two-atom system of uncharged Si and Tc in free space, lowest state found, a positive value means Tc is the positive end of the dipole by scalar-relativistic r2SCAN -> electric dipole moment μ(r = 0.5 Å) 1.03 D, electric dipole moment μ(r = 0.6 Å) 0.94 D, electric dipole moment μ(r = 0.7 Å) 2.78 D, electric dipole moment μ(r = 0.8 Å) 2.11 D, electric dipole moment μ(r = 0.9 Å) 0.32 D, electric dipole moment μ(r = 1 Å) 1.52 D
gaseous AuCl2, name: gold dichloride by ωB97M-V without VV10//ωB97X-D3(BJ) -> magnitude of the dipole moment 0.00 D
two-atom system of uncharged Cu and Rh in free space, lowest state found, a positive value means Rh is the positive end of the dipole by scalar-relativistic r2SCAN -> electric dipole moment μ(r = 0.3 Å) -0.69 D, electric dipole moment μ(r = 0.35 Å) 0.35 D, electric dipole moment μ(r = 0.4 Å) 0.90 D, electric dipole moment μ(r = 0.45 Å) 1.66 D, electric dipole moment μ(r = 0.5 Å) 1.21 D, electric dipole moment μ(r = 0.6 Å) 3.89 D
gaseous Si(OMe)3(OPh) by PBE0-D3(BJ) -> magnitude of the dipole moment 0.98 D, energy of the highest-lying occupied molecular orbital -6.58 eV, calculated H-L gap 6.40 eV, ZPE 590.7 kJ/mol, standard molar entropy S°_m(298 K) 548 J/(mol K), harmonic IR peak position of the most intense band 1152 cm⁻¹
gaseous Co(cod)(C5H5), from the crystal with space group P21/c, 4 formula units per primitive cell by rev-vdW-DF2 -> net dipole moment 0.13 D, lowest harmonic vibrational frequency 6 cm⁻¹, mean bond length ⟨d(Co–C)⟩ 2.048 angstrom
gaseous Si(SH)3, name: tris(sulfanyl)silicon by ωB97M-V without VV10//ωB97X-D3(BJ) -> magnitude of the dipole moment 1.46 D
gaseous MoH(cyclo[CH2CHCHCHCHCHCH])(OSiH3)(CO)2 by ωB97X-D3(BJ) -> permanent electric dipole moment (μ) 5.07 D
two-atom system of uncharged He and Rb in free space, lowest state found, a positive value means Rb is the positive end of the dipole by scalar-relativistic r2SCAN -> electric dipole moment μ(r = 0.7 Å) 1.62 D, electric dipole moment μ(r = 0.8 Å) 1.98 D, electric dipole moment μ(r = 0.9 Å) 2.15 D, electric dipole moment μ(r = 1 Å) 2.33 D, electric dipole moment μ(r = 1.1 Å) 2.26 D, electric dipole moment μ(r = 1.2 Å) 1.88 D
gaseous Ni(C12H28NP2STe)2 (C12H28NP2STe has SMILES CC(C)P(=S)(N=P([Te-])(C(C)C)C(C)C)C(C)C), from the crystal with space group P-1, 1 formula unit per primitive cell by rev-vdW-DF2 -> net dipole moment 1.29 D, lowest harmonic vibrational frequency 14 cm⁻¹, mean bond length ⟨d(Ni–S)⟩ 2.203 angstrom, mean bond length ⟨d(Ni–Te)⟩ 2.519 angstrom
an isolated pair of neutral He and Bi atoms, lowest electronic state found, positive if the Bi end is positive by scalar-relativistic r2SCAN -> electric dipole moment μ(r = 2.4 Å) -0.84 D, electric dipole moment μ(r = 2.6 Å) -0.60 D, electric dipole moment μ(r = 2.8 Å) -0.43 D, electric dipole moment μ(r = 3 Å) -0.30 D, electric dipole moment μ(r = 3.25 Å) -0.18 D
gaseous AlMe2(dmp), dmp: 3-dimethylaminopropyl by PBE0-D3(BJ) -> magnitude of the dipole moment 4.10 D, energy of the highest-lying occupied molecular orbital -6.46 eV, calculated H-L gap 6.09 eV, ZPE 630.6 kJ/mol, standard molar entropy S°_m(298 K) 457 J/(mol K), harmonic IR peak position of the most intense band 3030 cm⁻¹
gaseous AlCp, name: (cyclopentadienyl)aluminium by ωB97M-V without VV10//ωB97X-D3(BJ) -> magnitude of the dipole moment 0.86 D
gaseous AlH2(CH2CHCH2) by ωB97X-D3(BJ) -> permanent electric dipole moment (μ) 1.61 D
two-atom system of uncharged Br and Zr in free space, lowest state found, a positive value means Zr is the positive end of the dipole by scalar-relativistic r2SCAN -> electric dipole moment μ(r = 0.7 Å) -1.50 D, electric dipole moment μ(r = 0.8 Å) -1.70 D, electric dipole moment μ(r = 0.9 Å) -1.66 D, electric dipole moment μ(r = 1 Å) -1.17 D, electric dipole moment μ(r = 1.1 Å) -0.40 D, electric dipole moment μ(r = 1.2 Å) -1.77 D
gaseous Ru(SiH3)2(tmm)(CO)2, tmm: trimethylenemethane by ωB97X-D3(BJ) -> permanent electric dipole moment (μ) 3.17 D
gaseous SeH, name: selenium monohydride by ωB97M-V without VV10//ωB97X-D3(BJ) -> magnitude of the dipole moment 0.47 D
two-atom system of uncharged Cu and Sb in free space, lowest state found, a positive value means Sb is the positive end of the dipole by scalar-relativistic r2SCAN -> electric dipole moment μ(r = 1.3 Å) 0.09 D, electric dipole moment μ(r = 1.4 Å) -0.43 D, electric dipole moment μ(r = 1.5 Å) -0.85 D, electric dipole moment μ(r = 1.6 Å) -1.18 D, electric dipole moment μ(r = 1.8 Å) -1.61 D, electric dipole moment μ(r = 2 Å) -1.84 D
gaseous IrF3, name: iridium trifluoride by ωB97M-V without VV10//ωB97X-D3(BJ) -> magnitude of the dipole moment 2.21 D
gaseous Zn(C2H5)(CH3O) by ωB97X-D3(BJ) -> permanent electric dipole moment (μ) 1.65 D
gaseous CuI, name: copper monoiodide by ωB97M-V without VV10//ωB97X-D3(BJ) -> magnitude of the dipole moment 4.72 D
gaseous PMe2(NiPr2) by PBE0-D3(BJ) -> magnitude of the dipole moment 1.43 D, energy of the highest-lying occupied molecular orbital -6.06 eV, calculated H-L gap 5.85 eV, ZPE 711.2 kJ/mol, standard molar entropy S°_m(298 K) 479 J/(mol K), harmonic IR peak position of the most intense band 3122 cm⁻¹
gaseous AlBr3(py), py: pyridine by PBE0-D3(BJ) -> magnitude of the dipole moment 8.82 D, energy of the highest-lying occupied molecular orbital -7.61 eV, calculated H-L gap 4.96 eV, ZPE 250.6 kJ/mol, standard molar entropy S°_m(298 K) 466 J/(mol K), harmonic IR peak position of the most intense band 467 cm⁻¹
gaseous ZnMe by PBE0-D3(BJ) -> magnitude of the dipole moment 0.25 D, energy of the highest-lying occupied molecular orbital -5.12 eV, calculated H-L gap 2.98 eV, ZPE 89.6 kJ/mol, standard molar entropy S°_m(298 K) 254 J/(mol K), harmonic IR peak position of the most intense band 3048 cm⁻¹
gaseous PtF, name: platinum monofluoride by ωB97M-V without VV10//ωB97X-D3(BJ) -> magnitude of the dipole moment 4.03 D
gaseous AlC9H16NO, the monomer of Al2(C7H10NO)2(Me)4 (C7H10NO has SMILES [O-]N=C1CC2CCC1C2), from the crystal with space group C2/c, 2 formula units per primitive cell by rev-vdW-DF2 -> net dipole moment 3.80 D
an isolated pair of neutral H and Fe atoms, lowest electronic state found, positive if the Fe end is positive by scalar-relativistic r2SCAN -> electric dipole moment μ(r = 0.25 Å) 0.27 D, electric dipole moment μ(r = 0.3 Å) 0.36 D, electric dipole moment μ(r = 0.35 Å) 0.45 D, electric dipole moment μ(r = 0.4 Å) 0.55 D, electric dipole moment μ(r = 0.45 Å) 0.64 D, electric dipole moment μ(r = 0.5 Å) 1.08 D
two-atom system of uncharged Nb and Ta in free space, lowest state found, a positive value means Ta is the positive end of the dipole by scalar-relativistic r2SCAN -> electric dipole moment μ(r = 0.35 Å) -1.26 D, electric dipole moment μ(r = 0.4 Å) 0.13 D, electric dipole moment μ(r = 0.45 Å) -4.71 D, electric dipole moment μ(r = 0.5 Å) -1.10 D, electric dipole moment μ(r = 0.6 Å) 1.15 D, electric dipole moment μ(r = 0.7 Å) 0.88 D
gaseous Te(NMe2)(OH), name: (dimethylamido)(hydroxo)tellurium by ωB97M-V without VV10//ωB97X-D3(BJ) -> magnitude of the dipole moment 1.67 D
gaseous RuH(cymene)(NH2), cymene: p-cymene by ωB97X-D3(BJ) -> permanent electric dipole moment (μ) 2.94 D
gaseous SrCl2, name: strontium dichloride by ωB97M-V without VV10//ωB97X-D3(BJ) -> magnitude of the dipole moment 4.27 D
two-atom system of uncharged Cl and Ga in free space, lowest state found, a positive value means Ga is the positive end of the dipole by scalar-relativistic r2SCAN -> electric dipole moment μ(r = 1.1 Å) -2.24 D, electric dipole moment μ(r = 1.2 Å) -2.47 D, electric dipole moment μ(r = 1.3 Å) -2.49 D, electric dipole moment μ(r = 1.4 Å) -2.34 D, electric dipole moment μ(r = 1.5 Å) -2.03 D, electric dipole moment μ(r = 1.6 Å) -1.60 D
gaseous Ta(SiH2I)I4 by ωB97X-D3(BJ) -> permanent electric dipole moment (μ) 1.29 D